Compound; System; Theory; Remark; Result
a-HfO₂ slab with 6.7 surface OH per nm²; "Hf(NO3)4 adsorbed on a full inhibitor layer of bis(dimethylamino)dimethylsilane (bound by SiMe2(NMe2)2 + H* → SiC4H12N* + C2H7N; 1.7 per nm²), 1.19 nm² supercell"; r2SCAN+rVV10; one patch of a glass that a learned potential made; "shortest distance from the molecule's O to an inhibitor's H 2.36 Å; Δz of the precursor's Hf from the undisturbed layer's top heavy atom, positive above it 0.5 Å; Bader charge of the adsorbate -0.05 e"
bare TiN(100) slab; "HfCl4 adsorbed on a full inhibitor layer of aniline (bound by aniline → C6H6N* + ½ H2; 4.5 per nm²), less one molecule per cell,, 1.78 nm² surface unit cell, gas-phase pressure of 10 Pa"; transition-state theory on rev-vdW-DF2//r2SCAN+rVV10; "not checked against measurements; with estimated vibrations"; base-10 logarithm of the equilibrium fractional coverage of the intact adsorbate at 250 °C, without reactions -9.4